crystal	case	method	remark	result
Ni growth on Ni(111) by thermal ALD with Ni(tmeda)Cl2 and Zn(C2H5)2 pulses, in that order	doses: 10 Pa for 2 s then 100 Pa for 10 s, with 5 s purges, tmeda: tetramethylethylenediamine	a mean-field microkinetic model on rev-vdW-DF2 (worse than guessing on published processes)	this model missed its lab check; the model has no sink for the precursor's carbon, so any that stays limits growth; the cycles deposit an excess of the co-reactant's metal, with solid C favoured; the co-reactant alone keeps depositing its own metal; the outcome rests on a by-product's vapour pressure, which is very unsure	net Ni atom uptake per ALD cycle at 100 °C 0.00 atoms/nm²
thermal ALD of NiSi on Ni/Si-terminated NiSi(010) (axes b < a < c) from Ni(PF3)4, then SiH4	doses: 10 Pa for 2 s then 100 Pa for 10 s, with 5 s purges	a mean-field microkinetic model on r²SCAN+rVV10//rev-vdW-DF2 (worse than guessing on published processes)	this model missed its lab check; no growth of NiSi; that may be false, as this functional puts deposition too far uphill	net Ni atom uptake per ALD cycle at 100 °C 0.00 atoms/nm²; net Si atom uptake per ALD cycle at 100 °C 0.00 atoms/nm²; net Ni atom uptake per ALD cycle at 200 °C 0.00 atoms/nm²; net Si atom uptake per ALD cycle at 200 °C 0.00 atoms/nm²; net Ni atom uptake per ALD cycle at 300 °C 0.00 atoms/nm²; net Si atom uptake per ALD cycle at 300 °C 0.00 atoms/nm²